DFT results

## tetragonal GeSi3 (P-4m2), La at the Ge position, ordered alloy, chemical potentials referenced to the elemental phases
HSE06 results
remark: a hybrid suits this metal reservoir poorly; not checked against measurements
defect formation energy at mid-gap: 2.49 eV
preferred defect charge q with the electron chemical potential at mid-gap: -1 e
E_form at the VBM (q = +1): 2.10 eV
E_form at the VBM (q = -1): 2.95 eV

## ferroelectric orthorhombic O2Zr, F in an interstitial position, chemical potentials referenced to the elemental phases
r2SCAN with HSE06 band edges results
remark: a lower state may be missing; not checked against measurements
defect formation energy at mid-gap: -1.66 eV
preferred defect charge q with the electron chemical potential at mid-gap: -1 e

## Ge4Se3S (P-1), Cl on S's site, an ordered alloy, with the pure elements as reservoirs
rev-vdW-DF2 with HSE06 band edges results
remark: not checked against measurements
defect formation energy at mid-gap: -0.11 eV
preferred defect charge q with the electron chemical potential at mid-gap: 1 e

## zinc-blende GaP (F-43m), Cl at the P position, chemical potentials referenced to the elemental phases
HSE06 results
remark: not checked against measurements
defect formation energy at mid-gap: 1.44 eV
preferred defect charge q with the electron chemical potential at mid-gap: 2 e
E_form at the VBM (q = +2): -0.82 eV
E_form at the VBM (q = 0): 2.25 eV
E_form at the VBM (q = -2): 6.72 eV

## bixbyite In2O3 (Ia-3), W at the In position, Wyckoff position 24d, 6 O neighbors, mean distance 2.19 Å, chemical potentials referenced to the elemental phases (Δμ_i = 0)
r2SCAN with HSE06 band edges results
remark: a lower state may be missing; not checked against measurements
defect formation energy at mid-gap: -3.98 eV
preferred defect charge q with the electron chemical potential at mid-gap: 3 e

## wurtzite GaN (P63mc), interstitial Ti, with the pure elements as reservoirs
rev-vdW-DF2 with HSE06 band edges results
remark: a lower state may be missing; an unsure finite-size correction; not checked against measurements
defect formation energy at mid-gap: 3.60 eV
preferred defect charge q with the electron chemical potential at mid-gap: 3 e

## ceria (CeO2) (Fm-3m), Y on Ce's site, with the pure elements as reservoirs
rev-vdW-DF2 with HSE06 band edges results
remark: not checked against measurements
defect formation energy at mid-gap: 1.05 eV
preferred defect charge q with the electron chemical potential at mid-gap: -1 e

## rhombohedral Sb2Te3 (R-3m), vanadium at the Sb position, chemical potentials referenced to the elemental phases
r2SCAN+rVV10 with HSE06 band edges results
remark: an unsure finite-size correction; not checked against measurements
defect formation energy at mid-gap: -1.02 eV
preferred defect charge q with the electron chemical potential at mid-gap: -1 e

## orthorhombic HfO2 (Pca21), Ba at the Hf position, chemical potentials referenced to the elemental phases
HSE06 results
remark: a hybrid suits this metal reservoir poorly; not checked against measurements
defect formation energy at mid-gap: 6.00 eV
preferred defect charge q with the electron chemical potential at mid-gap: -2 e
E_form at the VBM (q = 0): 9.59 eV
E_form at the VBM (q = -1): 10.61 eV
E_form at the VBM (q = -2): 12.07 eV

## orthorhombic GeSe, Sb at the Se position, chemical potentials referenced to the elemental phases
HSE06 results
remark: not checked against measurements
defect formation energy at mid-gap: 1.32 eV
preferred defect charge q with the electron chemical potential at mid-gap: -1 e
E_form at the VBM (q = 0): 1.72 eV
E_form at the VBM (q = -1): 2.00 eV

## cubic BP, Mg at the B position, chemical potentials referenced to the elemental phases
r2SCAN with HSE06 band edges results
remark: not converged with the cell's size; not checked against measurements
defect formation energy at mid-gap: 4.29 eV
preferred defect charge q with the electron chemical potential at mid-gap: -1 e

## beta-Ga2O3, Ba at the Ga position, 4i site, CN = 4 (O), d_avg = 1.85 Å, each μ equal to that of the pure element
r2SCAN with HSE06 band edges results
remark: not converged with the cell's size; not checked against measurements
defect formation energy at mid-gap: 3.24 eV
preferred defect charge q with the electron chemical potential at mid-gap: -1 e

## ferroelectric LiO3Ta, La at the Ta position, chemical potentials referenced to the elemental phases
HSE06 results
remark: a hybrid suits this metal reservoir poorly; not checked against measurements
defect formation energy at mid-gap: 2.88 eV
preferred defect charge q with the electron chemical potential at mid-gap: -2 e
E_form at the VBM (q = +4): -0.13 eV
E_form at the VBM (q = +2): 2.37 eV
E_form at the VBM (q = -2): 8.37 eV

## Si2ON2 (Cmc21), B on Si's site, with the pure elements as reservoirs
HSE06 results
remark: a lower state may be missing; not checked against measurements
defect formation energy at mid-gap: 1.45 eV
preferred defect charge q with the electron chemical potential at mid-gap: -1 e
E_form at the VBM (q = +1): 3.48 eV
E_form at the VBM (q = 0): 3.69 eV
E_form at the VBM (q = -1): 4.75 eV

## CuAu-I AlAs2Ga, Bi at the As position, ordered alloy, chemical potentials referenced to the elemental phases
HSE06 results
remark: not checked against measurements
defect formation energy at mid-gap: 1.47 eV
preferred defect charge q with the electron chemical potential at mid-gap: 0.00 e
E_form at the VBM (q = 0): 1.47 eV

## ZB AsIn, Bi at the As position, chemical potentials referenced to the elemental phases
HSE06 results
remark: not checked against measurements
defect formation energy at mid-gap: 0.97 eV
preferred defect charge q with the electron chemical potential at mid-gap: 0.00 e
E_form at the VBM (q = 0): 0.97 eV

## monoclinic HfO4Zr (P21), Cr at the Zr position, ordered alloy, chemical potentials referenced to the elemental phases
rev-vdW-DF2 with HSE06 band edges results
remark: not checked against measurements
defect formation energy at mid-gap: 5.46 eV
preferred defect charge q with the electron chemical potential at mid-gap: -1 e

## trigonal Te (P3121), H on Te's site, with the pure elements as reservoirs
rev-vdW-DF2 with HSE06 band edges results
remark: an unsure finite-size correction; not checked against measurements
defect formation energy at mid-gap: 1.16 eV
preferred defect charge q with the electron chemical potential at mid-gap: -1 e

## rutile O2Sn (P42/mnm), Cu in an interstitial position, chemical potentials referenced to the elemental phases
rev-vdW-DF2 with HSE06 band edges results
remark: a lower state may be missing; not checked against measurements
defect formation energy at mid-gap: 0.69 eV
preferred defect charge q with the electron chemical potential at mid-gap: 2 e

## monoclinic Al7InN8 (Cm), Ni at the In position, ordered alloy, chemical potentials referenced to the elemental phases
rev-vdW-DF2 with HSE06 band edges results
remark: not checked against measurements
defect formation energy at mid-gap: 1.32 eV
preferred defect charge q with the electron chemical potential at mid-gap: 0.00 e

## zinc-blende GeSi (F-43m), I on Ge's site, with the pure elements as reservoirs
r2SCAN with HSE06 band edges results
remark: not checked against measurements
defect formation energy at mid-gap: 4.08 eV
preferred defect charge q with the electron chemical potential at mid-gap: 1 e

## tetragonal O4SnZn2 (P4122), Hf at the Zn position, 4a site, 6-fold coordinated by O, average neighbour distance 2.13 Å, with elemental reservoirs
HSE06 results
remark: a hybrid suits this metal reservoir poorly; not checked against measurements
defect formation energy at mid-gap: -6.41 eV
preferred defect charge q with the electron chemical potential at mid-gap: 2 e
E_form at the VBM (q = +2): -9.74 eV

## alpha-AlF3, Na in an interstitial position, chemical potentials referenced to the elemental phases
HSE06 results
remark: a lower state may be missing; not checked against measurements
defect formation energy at mid-gap: -1.85 eV
preferred defect charge q with the electron chemical potential at mid-gap: 1 e
E_form at the VBM (q = +1): -7.12 eV

## zinc-blende AlAs, vanadium at the Al position, chemical potentials referenced to the elemental phases
r2SCAN with HSE06 band edges results
remark: not checked against measurements
defect formation energy at mid-gap: 1.16 eV
preferred defect charge q with the electron chemical potential at mid-gap: 0.00 e